According to r2SCAN, RbLi(N3)2 in I4/mcm has an energy of formation of -0.16 eV per atom.
At the r2SCAN level, Ti3NTe in Cmcm shows an energy of formation of -1.09 eV per atom.
At the r2SCAN level, LiCoS2 in P-3m1 shows an energy of formation of -0.89 eV per atom.
At the r2SCAN+rVV10 level, ScAsO3 in R3m shows an energy of formation of -2.57 eV per atom.
According to r2SCAN, NpCoB4 in Pbam (without spin polarization) has an energy of formation of -0.32 eV per atom.
According to HSEsol, BaAgBr3 in Pnma has an energy of formation of -1.66 eV per atom.
At the r2SCAN+U level, FeS2O6F2 in C2 shows an energy of formation of -1.69 eV per atom.
According to r2SCAN, Li5CuS3 in Pm has an energy of formation of -1.20 eV per atom.
According to r2SCAN, Ag2TeI6 in C2 has an energy of formation of -0.20 eV per atom.
According to PBE, Ca2Ir2Ge in Immm has an energy of formation of -0.57 eV per atom.
At the r2SCAN+rVV10 level, Tl2Ag2SnTe4 in P2/c shows an energy of formation of -0.21 eV per atom.
At the r2SCAN+rVV10 level, Cs2AgMnCl6 in Fm-3m shows an energy of formation of -1.75 eV per atom.
According to r2SCAN, TaNF in P63/mmc has an energy of formation of -2.07 eV per atom.
At the r2SCAN level, K2NaYF6 in P21/c shows an energy of formation of -3.58 eV per atom.
According to r2SCAN+rVV10, Tl2HgSb2Te5 in P3m1 has an energy of formation of -0.21 eV per atom.
At the r2SCAN level, LiPtAs in P4/nmm shows an energy of formation of -0.52 eV per atom.
At the r2SCAN+rVV10 level, CsAgS3 in C2/c shows an energy of formation of -0.55 eV per atom.
At the r2SCAN+rVV10 level, Na3TaSe4 in Pmn21 shows an energy of formation of -1.11 eV per atom.
In the lab, Li2B4O7 (I41cd) shows a formation enthalpy of -804 kcal/mol (298 K). At the r2SCAN level, Li2B4O7 in C2 shows an energy of formation of -2.52 eV per atom.
According to r2SCAN+rVV10, Rb5LiC36F6 in Pm has an energy of formation of -0.70 eV per atom.
According to r2SCAN+U, LiFeF4 in P21/c has an energy of formation of -2.82 eV per atom.
At the r2SCAN+rVV10 level, KTe4 in R-3 shows an energy of formation of -0.32 eV per atom.
At the r2SCAN level, Ti3Pt3Al2 in Cmcm shows an energy of formation of -0.89 eV per atom.
According to r2SCAN, Mn2Se3 in R-3m has an energy of formation of -0.74 eV per atom.
According to PBE, MgV2B6 in P6/mmm has an energy of formation of -0.54 eV per atom.
According to r2SCAN+rVV10, AgCuCl2 in P2/m has an energy of formation of -0.59 eV per atom.
At the r2SCAN level, Mg2NbN3 in Cmc21 shows an energy of formation of -1.20 eV per atom.
At the r2SCAN level, Ba3HfSn2O9 in P-3m1 shows an energy of formation of -2.87 eV per atom.
According to PBEsol, LiZrNi2H5 in P4/mmm has an energy of formation of -0.43 eV per atom.
According to r2SCAN+U+rVV10, CuFeBr4 in P-42c has an energy of formation of -0.56 eV per atom.
According to r2SCAN+rVV10, CsAgFeTe2 in I-4m2 has an energy of formation of -0.48 eV per atom.
At the r2SCAN level, MnCN2 in Pnnm shows an energy of formation of -0.25 eV per atom.